PBEsol run on Ag3AsCsPRb2 (No. 160) (remark: doubtful) finished: average ε_∞ = 7.587, orientationally averaged refractive index in the long-wavelength limit = 2.754
M06-SX run on cubic O3SrTi finished: theoretical largest eigenvalue gap in the neighborhood of the Fermi level = 3.871 eV, theoretical energy separation between the highest filled and lowest empty states = 3.871 eV; vs lab value: band gap = 3.25 eV (perovskite, indirect)
HSE06 run on Ge4Hf3Pd4Zr (No. 8) (remark: doubtful: it includes the strain energy of another functional's geometry) finished: excess enthalpy over a mechanical mixture of P63mc ZrPdGe and P63mc HfPdGe = -0.783 meV atom⁻¹
HSE06 run on Co2GeNSr (No. 63), (100) slab, 5.8 Å thick (remark: doubtful: it includes the strain energy of another functional's geometry) finished: specific surface energy = 1.40 J m-2
PBEsol run on Pd3Ta, (10-10) film, t_film ≈ 14 Å, surface ∥ parent {10-10}_hex, Ni replacing the outermost Pd finished: work function φ = 4.90 eV
PBEsol+D3 run on As6BGa5 (No. 1), Si replacing B, 1-in-4 replacement finished: theoretical energy separation between the highest filled and lowest empty states = 0.000 eV
LDA run on Au2BrI (No. 67), Co replacing Au (6-fold site), 1-in-16 replacement finished: net spin magnetic moment per cell = 2.001 μ_B, max. atomic spin moment m_s = 1.817 μ_B
vdW-DF3-opt1 run on AlCu3Pt4 (No. 12), (100) slab, 9.9 Å thick finished: work function φ = 5.29 eV
r²SCAN+rVV10 run on Mg3Au12In (P4/mmm), neutral Au vacancy (site 5 of 5), 32-atom cell finished: DOS near E_F (about ±0.4 eV) = 0.301 states/eV per atom
r²SCAN run on CuPtW (No. 129) finished: lattice parameter along the a axis = 2.753 Å, lattice parameter c = 11.22 Å, mass density = 17.27 g/cm3, mean nearest-neighbour distance = 2.630 Å, separation of the closest pair of atoms = 2.475 Å
SCAN+rVV10 run on BaRhIn2, (001) film, about 8 Å thick finished: DOS near E_F (about ±0.2 eV) = 0.481 states/eV per atom
HSE06 run on VMoNbS6, neutral S vacancy (next to 1 Nb and 2 V) in a sheet, 27-atom cell finished: net spin magnetic moment per cell = 4 μ_B, max. atomic spin moment m_s = 1.097 μ_B
PBEsol run on YAgSi (Pnma), (001) surface, 11.9 Å film finished: work function φ = 3.07 eV
HSE06 run on FeMnNi2 (No. 160), (11-20) slab, 6.1 Å thick (remark: doubtful: the result may owe much to the strain of another method's geometry) finished: DOS near E_F (about ±0.2 eV) = 0.153 states/eV per atom, spin polarisation of the electronic states near the Fermi level = 15.11 %, max. atomic spin moment m_s = 4.064 μ_B
r²SCAN run on Ga3Mg3Pd2Rh (No. 189) finished: lattice parameter along the a axis = 7.300 Å, lattice parameter c = 3.124 Å
PET-OMat-S+D3(BJ) (machine-learned potential) run on orthorhombic BeN2Si, Se replacing N (site 2 of 2), 1-in-32 replacement finished: ΔE_sub = 4.79 eV
HSE06 run on Ag2Au6In (No. 12) (remark: doubtful: it includes the strain energy of another functional's geometry) finished: ΔE_f = -0.09 eV/atom
HSE06 run on MoN3Y (No. 40), (100) slab, 11.2 Å thick finished: mean nearest-neighbour distance = 1.908 Å, film thickness (nucleus to nucleus) = 9.528 Å, separation of the closest pair of atoms = 1.716 Å
r²SCAN run on Nb4Sn3 (No. 139), neutral Sn-on-Nb antisite (14-fold site), supercell of 35 atoms finished: average nearest-neighbor outward relaxation at the defect site = 0.054 Å, maximum host-atom displacement Δr_max = 0.170 Å
HSE06 run on Ca2Pd6Sb (No. 12), (001) slab, 12.1 Å thick finished: DOS near E_F (about ±0.2 eV) = 0.321 states/eV per atom
r²SCAN run on CuScY (No. 157) finished: lattice parameter along the a axis = 6.991 Å, lattice parameter c = 4.746 Å
PBEsol run on pyrite-type O2Pb (No. 205), (001) slab, 10.8 Å thick finished: electron affinity χ = 7.51 eV
r²SCAN run on BaCa2Mg2Sn2 (R-3m), Zn substituting for Mg, 1 in 8 finished: lattice parameter along the a axis = 5.060 Å, lattice parameter c = 29.21 Å, avg. dopant–NN distance (6 neighbors) = 3.037 Å, relative change in volume per atom = -0.882 %
HSE06 run on ScSi (No. 62), (001) slab, 5.3 Å thick (remark: doubtful: it includes the strain energy of another functional's geometry) finished: specific surface energy = 1.82 J m-2
HSEsol run on Zr6B2CS3 (P-1), neutral S vacancy (site 1 of 2), 36-atom cell finished: DOS near E_F (about ±0.4 eV) = 0.262 states/eV per atom
r²SCAN run on Ge3Si3Sn (No. 160), Sb replacing Sn (next to 1 Ge and 3 Si), 25% Sb doping finished: theoretical energy separation between the highest filled and lowest empty states = 0.000 eV
r²SCAN+rVV10 run on titanite-type CaGe2O5 (No. 15), Ni replacing Ge (6-fold site), 1-in-8 replacement finished: ΔE_sub = 3.66 eV
r²SCAN run on Cd4MgSeTe4 (No. 8), (010) slab, 4.5 Å thick finished: IP = 5.82 eV
MS-PBEl run on AlTi3Zn (No. 63), (010) slab, 10.3 Å thick (remark: doubtful: it includes the strain energy of another functional's geometry) finished: specific surface energy = 2.44 J m-2
MACE-MPA-0+D3(BJ) (machine-learned potential) run on Ca2SCl2 (P-3m1) finished: average volume per atom = 25.2 Å3/atom
HSE06 run on BaMgPdZn (R3m), neutral Mg-on-Pd antisite, 32-atom cell, from the pure elements (remark: doubtful: it includes the strain energy of another functional's geometry) finished: E_f = 2.05 eV
v2-sregTM run on Ta5Ti3Si8 (Cm) finished: DOS near E_F (about ±0.4 eV) = 0.508 states/eV per atom